{"formula": "amorphous InGaZnO_x (In/Ga/Zn molar ratio 1/4/1)", "case": "O atom (bonded to 1 In, 1 Ga and 2 Zn; 3.37 Å from the defect) at an O vacancy (charge +2; the missing O was bonded to 2 Ga and 1 Zn; nearest metals Ga at 1.9 Å, Zn at 2.1 Å, Ga at 2.6 Å, Ga at 3.4 Å and Ga at 3.4 Å)", "xc": "LAK on r2SCAN geometries", "remark": "such values missed their lab check; a learned potential made the glass; includes a lasting rearrangement of the glass", "¹⁷O NMR quadrupolar coupling parameter C_Q [MHz]": 5.13}
{"formula": "amorphous Ga-Zn-O with Ga:Zn = 1:1", "case": "O atom (bonded to 2 Ga and 2 Zn at 1.86 to 2.21 Å), no defects, quench #5", "xc": "r2SCAN with semicore states", "remark": "such values missed their lab check; a learned potential made the glass", "¹⁷O NMR quadrupolar coupling parameter C_Q [MHz]": 2.71}
{"formula": "amorphous In-Zn-O with In:Zn = 1:2", "case": "O atom (bonded to 3 In and 1 Zn; 3.57 Å from the defect) at interstitial H (charge +1; as a hydroxyl; nearest metals Zn at 2.3 Å, Zn at 2.5 Å, In at 2.7 Å, In at 2.7 Å and In at 2.7 Å)", "xc": "HSE06 on r2SCAN geometries", "remark": "such values missed their lab check; a learned potential made the glass; the sign means little, as η is near 1", "¹⁷O NMR quadrupolar coupling parameter C_Q [MHz]": -1.84}
{"formula": "amorphous In-Zn-O with In:Zn = 5:1", "case": "O atom (bonded to 2 In and 2 Zn; 3.22 Å from the defect) at interstitial H (charge +1; as a hydroxyl; nearest metals Zn at 2.4 Å, In at 2.6 Å, Zn at 2.7 Å, In at 2.7 Å and In at 2.8 Å)", "xc": "LAK on r2SCAN geometries", "remark": "such values missed their lab check; a learned potential made the glass", "¹⁷O NMR quadrupolar coupling parameter C_Q [MHz]": 2.72}
{"formula": "amorphous InGaZnO_x (In/Ga/Zn molar ratio 2/1/3)", "case": "O atom (bonded to 4 Zn; 3.47 Å from the defect) at an O vacancy (charge +2; the missing O was bonded to 2 In and 1 Zn; nearest metals Zn at 2.3 Å, In at 2.3 Å, In at 2.8 Å, In at 3.1 Å and In at 3.2 Å)", "xc": "HSE06 on r2SCAN geometries", "remark": "such values missed their lab check; a learned potential made the glass", "¹⁷O NMR quadrupolar coupling parameter C_Q [MHz]": -2.23}
{"formula": "amorphous Ga2O3", "case": "O atom (bonded to 3 Ga; 2.82 Å from the defect) at an O vacancy with one H 2.4 Å away (charge -1; as H on metal; the missing O was bonded to 4 Ga; the metals nearest to the vacant site are Ga at 1.2 Å, Ga at 1.5 Å, Ga at 3.2 Å, Ga at 3.4 Å and Ga at 3.4 Å)", "xc": "LAK on r2SCAN geometries", "remark": "such values missed their lab check; a learned potential made the glass; metals trap two of the electrons", "¹⁷O NMR quadrupolar coupling parameter C_Q [MHz]": 5.29}
{"formula": "amorphous InGaZnO_x (In/Ga/Zn molar ratio 2/3/1)", "case": "O atom (bonded to 1 In and 2 Ga; 3.19 Å from the defect) at an O vacancy holding two H (charge +2; as one H on metal and a hydroxyl; the missing O was bonded to 2 In and 2 Ga; nearest metals Ga at 1.9 Å, Ga at 2.4 Å, In at 2.5 Å, In at 3.0 Å and In at 3.4 Å)", "xc": "LAK on r2SCAN geometries", "remark": "such values missed their lab check; a learned potential made the glass", "¹⁷O NMR quadrupolar coupling parameter C_Q [MHz]": 5.61}
{"formula": "amorphous In-Ga-O with In:Ga = 1:5", "case": "O atom (bonded to 1 In and 2 Ga; 3.30 Å from the defect) at interstitial H (charge +1; as a hydroxyl; nearest metals Ga at 2.4 Å, In at 2.6 Å, Ga at 2.7 Å, Ga at 2.9 Å and Ga at 3.0 Å)", "xc": "HSE06 on r2SCAN geometries", "remark": "such values missed their lab check; a learned potential made the glass", "¹⁷O NMR quadrupolar coupling parameter C_Q [MHz]": 6.59}